We ran PET-OMat-S+D3(BJ) (machine-learned potential) on TiS3 in P21/m (+1.8% shear strain between [100] and [010]) and found that its strain-induced change in total energy is 0.618 meV/atom and its shear stress is 0.604 GPa. When Rb$_2$MoWCl$_{12}$ in #166 (+1.5% biaxial strain in the (0001) plane) is calculated with PET-OMat-S (machine-learned potential), the strain-induced change in total energy is 0.423 meV/atom and the average in-plane stress (tensile positive) is 0.135 GPa. When Hg4ZnSeTe4 in I-4m2 (-1% biaxial strain in the (001) plane) is calculated with PBEsol, the strain-induced change in total energy is 0.912 meV/atom and the average in-plane stress (tensile positive) is -0.442 GPa. When CdAl$_2$O$_4$ in #11 (-1% biaxial strain in the (001) plane) is calculated with r2SCAN, the strain-induced change in total energy is 2.788 meV/atom and the average in-plane stress (tensile positive) is -4.171 GPa. We ran MACE-MPA-0 (machine-learned potential) on In$_7$Te in #225 (+0.75% uniaxial strain along [110]) and found that its strain-induced change in total energy is 0.054 meV/atom and its uniaxial stress (tension positive) is 0.074 GPa. When CaPd$_4$O$_8$ in #166 (+1.5% biaxial strain in the (0001) plane) is calculated with LDA, the strain-induced change in total energy is 4.520 meV/atom and the average in-plane stress (tensile positive) is 3.364 GPa. We ran PBEsol on Na2BaSrB2O6 in Cm (-2% biaxial strain in the (100) plane) and found that its strain-induced change in total energy is 5.186 meV/atom and its average in-plane stress (tensile positive) is -3.105 GPa. When TaCu$_6$Al$_5$ in #65 (+0.8% biaxial strain in the (001) plane) is calculated with PET-OMAD-S (machine-learned potential), the strain-induced change in total energy is 0.547 meV/atom and the average in-plane stress (tensile positive) is 0.848 GPa. When LaRhPdSbAs in #129 (-1.5% biaxial strain in the (001) plane) is calculated with r2SCAN, the strain-induced change in total energy is 5.594 meV/atom and the average in-plane stress (tensile positive) is -2.766 GPa. We ran PET-OMat-S (machine-learned potential) on Ta$_2$Ru$_5$Co in #123 (-1.5% biaxial strain in the (100) plane) and found that its strain-induced change in total energy is 6.313 meV/atom and its average in-plane stress (tensile positive) is -4.751 GPa. When TiSb$_3$P in #6 (+3% uniaxial strain along [010], other dimensions held) is calculated with HSE06 (remark: doubtful), the strain-induced change in total energy is 7.048 meV/atom. When CaFeNiSi2 in I-4m2 (-1% biaxial strain in the (001) plane) is calculated with PBEsol, the strain-induced change in total energy is 2.410 meV/atom and the average in-plane stress (tensile positive) is -2.566 GPa. We ran PET-MAD-S 1.6 (machine-learned potential) on Si in #12 (+3.6% biaxial strain in the (010) plane) and found that its strain-induced change in total energy is 31.20 meV/atom and its average in-plane stress (tensile positive) is 6.198 GPa. We ran PET-OMat-S (machine-learned potential) on Lu$_6$TaO$_{12}$ in #148 (-2% biaxial strain in the (0001) plane) and found that its strain-induced change in total energy is 10.79 meV/atom and its average in-plane stress (tensile positive) is -6.995 GPa. When Mg$_5$Zr$_4$ in #139 (+1% biaxial strain in the (110) plane) is calculated with EAM (force field), the strain-induced change in total energy is 1.113 meV/atom and the average in-plane stress (tensile positive) is 0.739 GPa. We ran MACE-MPA-0 (machine-learned potential) on Ag$_2$InSeS$_2$ in #9 (+3% biaxial strain in the (001) plane) and found that its strain-induced change in total energy is 9.383 meV/atom and its average in-plane stress (tensile positive) is 1.943 GPa. We ran r2SCAN on V$_5$Al$_4$ in #139 (+1% biaxial strain in the (110) plane, other dimensions held) (remark: doubtful) and found that its strain-induced change in total energy is 2.850 meV/atom. We ran r2SCAN on WAlO$_4$ in #12 (+3% biaxial strain in the (100) plane) and found that its strain-induced change in total energy is 22.90 meV/atom and its average in-plane stress (tensile positive) is 12.35 GPa. We ran SG4 on AuCu in #221 (+1.2% biaxial strain in the (001) plane) (remark: doubtful: the k-mesh, or the interpolation on it, may be too coarse) and found that its strain-induced change in total energy is -1.086 meV/atom. When RbKH$_2$S$_2$O$_6$ in #1 (-1.5% uniaxial strain along [001]) is calculated with r2SCAN, the strain-induced change in total energy is 0.448 meV/atom and the uniaxial stress (tension positive) is -0.449 GPa. When ZnNbF6 in Fm-3m (-1.5% biaxial strain in the (001) plane) is calculated with r2SCAN, the strain-induced change in total energy is 5.936 meV/atom and the average in-plane stress (tensile positive) is -3.793 GPa. When La4Ti3O12 in R-3 (-3% biaxial strain in the (11-20) plane, other dimensions held) is calculated with PET-MAD-S 1.6+D3(BJ) (machine-learned potential), the strain-induced change in total energy is 26.55 meV/atom and the average in-plane stress (tensile positive) is -12.72 GPa. When Ni$_4$SiGe$_3$ in #6 (-1.5% biaxial strain in the (010) plane) is calculated with LDA (remark: doubtful), the strain-induced change in total energy is 3.630 meV/atom. We ran PET-OMat-S (machine-learned potential) on Pd$_2$Cu$_{13}$ in #2 (+3% biaxial strain in the (001) plane, other dimensions held) and found that its strain-induced change in total energy is 20.36 meV/atom and its average in-plane stress (tensile positive) is 8.111 GPa. We ran r2SCAN on Ba$_2$Sr$_4$N$_3$H$_3$ in #12 (+1.5% biaxial strain in the (010) plane) and found that its strain-induced change in total energy is 2.228 meV/atom and its average in-plane stress (tensile positive) is 1.129 GPa. We ran PET-OMat-S (machine-learned potential) on Ba$_3$SrGe$_2$O$_8$ in #38 (+1.5% shear strain between [100] and [010]) and found that its strain-induced change in total energy is 0.511 meV/atom and its shear stress is 0.699 GPa. When NaInO$_2$ in #166 (-2.4% uniaxial strain along [1-100], other dimensions held) is calculated with MS-B86bl, the strain-induced change in total energy is 5.517 meV/atom and the uniaxial stress (tension positive) is -5.252 GPa. When C$_{18}$H$_{10}$Cl$_2$O$_2$S$_2$ in #2 (-1.5% uniaxial strain along [100]) is calculated with r2SCAN+D3(BJ) (remark: doubtful: the cell isn't fully relaxed), the strain-induced change in total energy is 0.164 meV/atom and the uniaxial stress (tension positive) is -0.232 GPa. When Mg$_2$Zn$_4$Se$_5$Te in #8 (+2% biaxial strain in the (100) plane) is calculated with PET-OMAD-S (machine-learned potential), the strain-induced change in total energy is 6.011 meV/atom and the average in-plane stress (tensile positive) is 1.906 GPa. We ran MACE-MPA-0 (machine-learned potential) on Mn$_5$Co in #189 (+3% shear strain between [0001] and [11-20]) and found that its strain-induced change in total energy is 1.659 meV/atom and its shear stress is 1.652 GPa. When Ga8Se5S3 in P3m1 (-1% biaxial strain in the (0001) plane) is calculated with PBEsol+D3(BJ), the strain-induced change in total energy is 2.018 meV/atom and the average in-plane stress (tensile positive) is -1.344 GPa. We ran LDA on W$_4$Se$_5$Te$_3$ in #156 (+1% biaxial strain in the (0001) plane) and found that its strain-induced change in total energy is 2.736 meV/atom and its average in-plane stress (tensile positive) is 2.057 GPa.